Within PBEsol, Zn2NiLa in No. 65 is found to have a longest La bond length in the first coordination shell of 3.382 angstrom.
Within r²SCAN, CuLaSrO4 in No. 65 ((001)-plane biaxial strain: -2.4%) is found to have a longest La bond length in the first coordination shell of 2.778 angstrom and an ε_zz (z normal to the (001) plane) of 2.296 %.
SnLa2SrO6 in No. 14 (6 GPa) was studied in PBEsol, where its longest La bond length in the first coordination shell equals 2.584 angstrom and its relative change in volume ΔV/V_0 equals -5.508 %.
NbLa3O7 in No. 63 (-3% uniaxial strain parallel to [100]) was studied in PBE, where its longest La bond length in the first coordination shell equals 2.737 angstrom and its average strain perpendicular to the loading direction equals 1.169 %.
Ga2NiLa in No. 65 (3 GPa) was studied in PBEsol, where its longest La bond length in the first coordination shell equals 3.310 angstrom and its relative change in volume ΔV/V_0 equals -2.981 %.
Within PBEsol, orthorhombic Cu3LaBa2O7 (+1% uniaxial strain parallel to [001]) is found to have a longest La bond length in the first coordination shell of 2.501 angstrom.
Within PBEsol, BiLaBaCl8 in No. 5 (+1% uniaxial strain parallel to [010]) is found to have a longest La bond length in the first coordination shell of 2.902 angstrom and an average strain perpendicular to the loading direction of -0.282 %.
Within r²SCAN, Lu2La2N3F3 in No. 6 ((001)-plane biaxial strain: -1%) is found to have a longest La bond length in the first coordination shell of 2.748 angstrom and an ε_zz (z normal to the (001) plane) of 1.040 %.